Calculated properties

We ran r2SCAN-D4//ωB97X-D3(BJ) on the gas-phase ion-pair formation e⁻ + BH2(tBu) → BH(tBu)⁺ (rearranged) + H⁻ + e⁻ (remark: not checked against measurements) and found that its thermodynamic threshold energy at 0 K is 9.30 eV.